Simulation summary

According to r2SCAN+rVV10, triclinic C$_{14}$H$_{12}$CoN$_2$O$_{10}$ (P-1) (2 GPa) (remark: doubtful) has a largest local magnetic moment (spin contribution) of 2.668 μB. According to HSE06, tetragonal AlGa$_2$InP$_4$ (I-4) has a volume of 21.5 Å3/atom. At the LDA level, cubic CsI$_6$V (F-43m) shows an electronic density of states near the Fermi level (within about 0.2 eV) of 0.997 states/eV per atom, a spin polarization near the Fermi level of 55.42 % and a largest local magnetic moment (spin contribution) of 1.056 μB. According to HISS+SOC, monoclinic Br$_3$C$_2$N (P2$_1$/c) (1.5 GPa) (remark: doubtful) has a hole eff. mass (directional harmonic avg.) of 2.368 m_0. At the r²SCAN level, ThSi2-type yttrium disilicide (I4$_1$/amd) (+1.2% isotropic strain within the (001) plane) shows a theoretical band gap E$_g$ of 0.00 eV. Measurements on unstrained YSi2 (phase not stated) find a band gap of 0 eV (metallic, no gap). At the WC level, tetragonal KLiTe$_2$Zn (I-4m2) shows a shear modulus (VRH average) of 11.21 GPa, an E$_{Hill}$ of 29.03 GPa, a C$_{11}$ of 56.35 GPa, a C$_{12}$ of 7.07 GPa and a C$_{13}$ of 11.84 GPa. At the HSE06+BSE level, triclinic AsF$_3$O$_4$Sn$_3$ (P1) (fixed Ge$_3$AsO$_4$F$_3$ cell) shows an E$_B$ of the lowest-lying direct exciton of 0.611 eV, an E$_X$ (lowest bright state) of 3.647 eV and a refractive index at λ = 589 nm from the Bethe–Salpeter equation of 2.263. At the HSE12s level, SO2 (Aea2) (at 1.5 GPa) shows an electron effective mass m* of 2.07 m_0. At the PBEsol level, MgGaAlSe2STe (P1) shows a volume of 25.8 Å3/atom. According to r²SCAN, CrRu2Ir6 (C2/m) (+1.6% biaxial strain in the (001) plane) has a theoretical band gap E$_g$ of 0.00 eV. According to HSE06, stannite Cu2HgSnSe4 (I-42m) (+2% biaxial strain in the (001) plane, other dimensions held) has a theoretical lowest direct band-gap energy E$_{dir}$ of 0.207 eV. When unstrained Cu2HgSnSe4 (tetragonal, I-42m) is measured, the band gap is 0.17 eV. At the LAK level, rhombohedral La$_2$O$_6$SrTa (R-3) shows an electronic density of states near the Fermi level (within about 0.2 eV) of 0.468 states/eV per atom.